NH₂/NH-terminated amorphous Si₃N₄ (4.3 NH₂/nm², 4.3 NH/nm²), reaction [C5H9O2]* + Hf(NMe2)4 → NMe2* + [C5H9O2]Hf(NMe2)3 (Hf(NMe2)4 = tetrakis(dimethylamido)hafnium) at a full inhibitor layer of pivalic acid (bound by tBuCOOH + NH2* → C5H9O2* + NH3; 3.4 per nm²), surface cell area 1.16 nm², p = 10 Pa / transition-state theory on rev-vdW-DF2//r2SCAN+rVV10 (remark: not checked against measurements; from a constrained structure, not a true saddle; its edge-sharing tetrahedra may be unusually reactive; one patch of a glass that a learned potential made; other bonds change too; the slab has a lower form; with estimated vibrations) / Arrhenius activation energy of the reaction from the adsorbed state (250 °C) 5.78 eV / log10 of the rate constant of the reaction from the adsorbed state in s⁻¹ (250 °C) -47.1 / log10 of the reaction probability per collision (250 °C) -61.7
a-SiO₂ with a surface OH coverage of 4.1 per nm², reaction O-H* + HfCp(OMe)3 → O-Hf(C5H5)(OMe)2* + MeOH (HfCp(OMe)3 = (cyclopentadienyl)trimethoxohafnium), surface cell area 1.45 nm², p = 10 Pa / transition-state theory on HSE06-D3(BJ)//r2SCAN+rVV10 (remark: r2SCAN+rVV10 missed its lab check on sticking probabilities; one patch of a glass that a learned potential made; the slab has a lower form) / Arrhenius activation energy of the reaction from the adsorbed state (250 °C) 0.33 eV / log10 of the rate constant of the reaction from the adsorbed state in s⁻¹ (250 °C) 9.4 / log10 of the reverse rate constant in s⁻¹ (250 °C) 6.8 / log10 of the reaction probability per collision (250 °C) 0.0
Ru(0001) (clean surface), reaction [C2H3O2]* + MoCl5 → Cl* + [C2H3O2]MoCl4* at a full inhibitor layer of acetic acid (bound by AcOH → C2H3O2* + ½ H2; 7.6 per nm²), less one molecule per cell,, surface cell area 1.57 nm², p = 10 Pa / transition-state theory on r2SCAN+rVV10 (remark: not checked against measurements; from a constrained structure, not a true saddle; the adsorbed precursor is ionized, so this holds only at about one per cell; the top may be a constrained point on the way into the layer; with estimated vibrations) / Arrhenius activation energy of the reaction from the adsorbed state (400 °C) 0.58 eV / log10 of the prefactor of the reaction from the adsorbed state in s⁻¹ (400 °C) 12.1 / log10 of the rate constant of the reaction from the adsorbed state in s⁻¹ (400 °C) 7.7 / log10 of the forward rate per site in s⁻¹, ignoring the reverse reaction (400 °C) 4.1